{"compound": "TlV3O6(SeO3)2", "space_group": "P63", "method": "DFT-HSE06", "electronic permittivity": 4.17, "refractive index": 2.04, "birefringence": 0.277, "reflectance below the gap": 0.117, "electronic polarisability [Å³ per formula unit]": 31.1}